With DFT-r2SCAN, we obtain for Ga₂Ag₆La (P4/mmm) a volume per atom of 19.4 Å3/atom. With r2SCAN+rVV10, we obtain for Mn2SCl2 (P-3m1) a volume per atom of 20.3 Å3/atom.